Calculated properties

According to HSE06, C25H32N2O7 [P1] has a computed Eg of 5.1 eV.
According to HSE06, RaTa2V2O11 [R-3m] has a computed Eg of 4.1 eV.